Calculated properties

Compound & Case & Method & Remark & Result \\
\hline
alpha-cristobalite SiO2 (101) surface carrying 4.9 × 10¹⁴ single silanols/cm² & band of the Si-O stretch of OH bonded to Si (one mode per cell) at the reacting site after the step O-H* + RuCp2 → O-Ru(C5H5)* + CpH, slab model with a cell area of 1.6 nm² & PBEsol & such values missed their lab check in r2SCAN+rVV10; the product may have lower forms & harmonic wavenumber 905 cm⁻¹ \\
H-terminated Si(110) (apart from the reaction site) & band of the rock of SiH3 bonded to Ge (mixed with the rock of SiH3 bonded to Si; 2 modes per cell) at the reacting site after the step Si2H6(g) → SiH3* + SiH3* (at two bonded surface atoms (bare Si and bare Ge)), slab model with a cell area of 1.3 nm² & PBEsol & the product may have lower forms & intensity-weighted ⟨ν̃_harm⟩ 476 cm⁻¹ \\